First-principles data

HfSi2O6 (C222), cell parameters taken from TiSi2O6 by DFT-PBEsol → m_e* 0.58 m₀
Mg3Ag4In (R-3m) by revTPSS → calculated band gap 0.00 eV